Calculated properties

Calculations on the reaction [C4H9O3P]H* + Ru(EtCp)2 → [C4H9O3P]Ru(EtCp)* + EtCpH (Ru(EtCp)2 = bis(ethylcyclopentadienyl)ruthenium) at a full inhibitor layer of butylphosphonic acid (bound by BuPO3H2 + OH* → PC4H10O3* + H2O; 3.3 per nm²), less one molecule per cell, on a-HfO2 with an OH site density of 6.7 sites/nm² (1.19 nm² cell) with ωB97M-V//r2SCAN+rVV10 (remark: not checked against measurements; from a constrained structure, not a true saddle; one patch of a glass that a learned potential made) yield a transition-state energy (relative to the separated reactants) of 1.61 eV and an activation barrier (from the adsorbed state) of 3.01 eV.